Crystal & Space group & System & Theory & Remark & Maximum magnetic moment per atomic site [μB] \\
\hline
hexagonal tungsten carbide & P-6m2 & isolated 3.06 nm thick (11-20) slab, number of atomic layers N = 21 & PBEsol on rescaled r2SCAN geometries & functionals differ widely on its moments & 0.00 \\